Pt(111), with a quarter layer of O in fcc hollows (2×2), recoil ejection of O from the surface, kick along the outward normal to the O atom, which has 3 O-Pt bonds to the surface and is outermost, 1.07 nm² cell at 0 K; r²SCAN+rVV10 on r²SCAN geometries (remark: the same calculation in r2SCAN missed its lab check on differences between elements' cohesive energies); frozen-atom removal energy (to take neutral O far away with every atom frozen) 4.40 eV